Q: What does r2SCAN meta-GGA give for an O atom (bonded to 2 In and 1 Ga; 3.67 Å from the defect) at an O vacancy (charge 0; the missing O was bonded to 2 In and 1 Zn; nearest metals In at 1.7 Å, In at 2.0 Å, Zn at 2.6 Å, Ga at 3.4 Å and Ga at 3.7 Å) in amorphous InGaZnO₄ (a-InGaZnO₄) (remark: not checked against measurements; a learned potential made the glass; with the core hole its sign may differ)?
A: The O 1s binding energy shift without final-state effects, relative to the O average in the defect-free film is -0.13 eV and the defect-induced initial-state shift in the O 1s binding energy of the same atom is -0.12 eV.

Q: What does RPBE ΔSCF on r²SCAN+rVV10 geometries give for a surface Ti atom (bonded to 7 Si, and to N of the adsorbate; level with the adsorbate-free surface's top heavy atom) beside intact adsorbed N2O on bare C54-TiSi2(001) (coverage 0.64 per nm²) (remark: its lab check passed, but had no case like this; the thin slab distorts; the surface is metastable, as it has a lower form; at best metastable, as a reacted form is lower)?
A: The Ti 2p3/2 core-level shift with respect to the substrate line is 0.50 eV.

Q: What does r²SCAN on r²SCAN+rVV10 geometries give for a surface Ta atom (bonded to 5 N and H, and to C of the adsorbate; 0.7 Å below the adsorbate-free surface's top heavy atom) beside intact adsorbed SiMe3(NHSiMe3) on bare cubic TaN(100), distorted (coverage 0.65 per nm²) (remark: the thin slab distorts; the surface is metastable, as it has a lower form; at best metastable, as a reacted form is lower)?
A: The ground-state QTAIM charge of Ta is 1.76 e and the Q_Bader of Ta (final state, incl. core-hole charge) is 1.28 e.

Task: estimate the CCSD(T)//ωB97X-D3(BJ) result for the gas-phase ion-pair formation e⁻ + GaCl(NMe2) → GaCl⁻ + NMe2⁺ + e⁻ (remark: not checked against measurements; a ground state's spin is unsure; the ion is taken intact, though it has a lower isomer).
Answer: thermochemical threshold Eth(0 K) 9.66 eV

Q: What does r²SCAN+rVV10 give for OH on S's site in free-standing monolayer 1T-HfS2?
A: The stable charge state at midgap Fermi level is 1 e.

Task: estimate the PBE0-D3(BJ)/SMD//B3LYP-D4 result for the aqueous cleavage of the Si-O bond of SiF2-O in the ring SiF2O(SiH2O)4 (a cluster model of SiO2) by HF with H3O⁺ (reactants plus 3 explicit H2O, preformed etchant complex conc. 1 M, associative mechanism) (remark: this method missed its lab check; in ωB97M-V/SMD it lies below a neighboring minimum, so is no barrier from that side).
Answer: Gibbs free energy change from the isolated reactants to the second transition state (hydrogen transfer) at 25 °C 43.9 kJ mol⁻¹ and relative Gibbs energy of TS3 (Si-O scission, 25 °C, separated reactants = 0) 51.2 kJ mol⁻¹

Task: estimate the CCSD(T)//ωB97X-D3(BJ) result for the gas-phase dissociative ionization e⁻ + HfCpH → HfCp + H⁺ + 2 e⁻ (remark: not checked against measurements; a ground state's spin is unsure; a structure keeps a stray imaginary mode; spin-contaminated).
Answer: thermochemical threshold Eth(0 K) 16.54 eV

Q: What does optB88-vdW//rev-vdW-DF2 give for the reaction Ti(N(CH3)2)* → Ti* + N(CH3)2* on Si-terminated TiSi(210) (axes b < c < a) (remark: the same calculation in rev-vdW-DF2 missed its lab check)?
A: The reaction barrier measured from the adsorbed reactant is 1.11 eV.

Task: estimate the rev-vdW-DF2 result for CH₃N(CH₂)CHCHN(CH₂)CH₃(ads) → CH₃N(CH₂)CHCHN(CH₂)CH₂(ads) + H(ads) on Ni-terminated δ-Ni₂Si(100) (axes b < a < c) (remark: not checked against measurements).
Answer: reaction energy with each species adsorbed separately 0.54 eV

Q: What does transition-state theory on ωB97M-V//r²SCAN+rVV10 give for the reaction O-[C3H9Si]* + TaCl5 → O-TaCl4* + [C3H9Si]Cl at a full inhibitor layer of (dimethylamino)trimethylsilane (bound by SiMe3(NMe2) + H* → SiC3H9* + C2H7N; 2.8 per nm²), less one molecule per cell, on a-SiO₂ slab with 4.1 surface OH per nm² (supercell area 1.45 nm², p_gas = 10 Pa) (remark: not checked against measurements; one patch of a glass that a learned potential made; the slab has a lower form; with estimated vibrations)?
A: The log10 of net reaction events per site per second at 250 °C, disregarding competing reactions is -7.2, the log10 of net reaction events per site per second at 400 °C, disregarding competing reactions is -5.7 and the log10 of net reaction events per site per second at 550 °C, disregarding competing reactions is -4.8.

Task: estimate the RPBE result for a lone rhodium atom adsorbed on the (100) plane of its own fcc crystal (Rh) (supercell enlarged to 175 sites, unreconstructed) (remark: not checked against measurements).
Answer: formation energy relative to the bulk 0.68 eV

Q: What does r²SCAN+rVV10 give for a 5-layer stack of WS2 in AbA BcB CaC BcB CbC stacking (site letters run upward through the stack, cations lowercase and anions uppercase) (remark: not checked against measurements)?
A: The Eb per interface is 22.42 meV/Å², the potential step (top vacuum minus bottom vacuum) is -54.0 mV and the vertical 2D polarization (up is positive) is -0.478 pC/m.